| compound | space group | functional | result |
|---|---|---|---|
| Ta₂Fe₃Ru | P6₃/mmc | r²SCAN | magnitude of ms(Fe) with SOC 2.50 Bohr magnetons |
| Ba₂NpAmO₆ | C2/m | r2SCAN+U | magnitude of ms(Np) with SOC 1.87 Bohr magnetons; magnitude of ms(Am) with SOC 5.00 Bohr magnetons; net μ_spin (SOC) 7.71 μB per formula unit |
| KCu₂TeCl₈ | P1̄ | r2SCAN+U+rVV10 | magnitude of ms(Cu) with SOC 0.31 Bohr magnetons |
| Fe₂RuIr₆ | P1̄ | r²SCAN | magnitude of ms(Fe) with SOC 3.06 Bohr magnetons |
| MnPt₅ | C2/m | r²SCAN | magnitude of ms(Mn) with SOC 4.06 Bohr magnetons |
| Ti4NiSb2 | I4/mcm | r²SCAN | magnitude of ms(Ti) with SOC 0.50 Bohr magnetons |
| LiCuNpO4 | Imma | r2SCAN+U | magnitude of ms(Np) with SOC 0.92 Bohr magnetons; net μ_spin (SOC) 0.95 μB per formula unit |
| LaPuBr₆ | R3̄ | r2SCAN+rVV10 | magnitude of ms(Pu) with SOC 4.63 Bohr magnetons; net μ_spin (SOC) 4.86 μB per formula unit |
| SrAc₃Fe₄O₁₂ | Amm2 | r2SCAN+U | magnitude of ms(Fe) with SOC 3.80 Bohr magnetons |
| MgGeIrO₆ | P3̄1c | r²SCAN | magnitude of ms(Ir) with SOC 0.94 Bohr magnetons; magnitude of ms(O) with SOC 0.15 Bohr magnetons |
| TlAg₂VCl₆ | P1 | r2SCAN+U+rVV10 | magnitude of ms(V) with SOC 1.77 Bohr magnetons; net μ_spin (SOC) 2.00 μB per formula unit |
| RbMgPuCl6 | P-31c | r2SCAN+rVV10 | magnitude of ms(Pu) with SOC 4.55 Bohr magnetons; net μ_spin (SOC) 4.86 μB per formula unit |